First-principles data

At the LAK on r2SCAN geometries level, the 4H polytype of SiC (P6₃mc) in which titanium occupies 1.56% of the silicon sites (7.6×10²⁰ dopants per cm³) (periodic neutral impurity centers of 3m symmetry, pseudo-cubic site with a first shell of 4 C, pristine r2SCAN lattice vectors, non-SOC calculation) (remark: not checked against measurements; another form is close in energy, and other methods may prefer it) shows a centroid of the lowest Ti d-derived conduction-band level above the VBM of 3.16 eV, a lowest Ti d level in the CB, bottom relative to E_VBM of 2.97 eV, a top of the lowest Ti d-state band in the conduction band, VBM-referenced of 3.54 eV, an occupation of the lowest Ti d level in the conduction band of 0.0 % and a Ti site-projected fraction of the lowest Ti d-like CB state of 66 %.

According to r²SCAN, Ti-doped ZnO (P63mc, 1.39% of Zn sites substituted, 5.9×10²⁰ cm⁻³) (neutral dopants on a regular lattice, r2SCAN cell of the dopant-free crystal, SOC off) (remark: not checked against measurements) has a centroid of the lowest Ti d-derived conduction-band level above the VBM of 2.82 eV, a lowest Ti d level in the CB, bottom relative to E_VBM of 2.81 eV, a top of the lowest Ti d-state band in the conduction band, VBM-referenced of 2.86 eV, an occupation of the lowest Ti d level in the conduction band of 0.0 % and a Ti site-projected fraction of the lowest Ti d-like CB state of 80 %.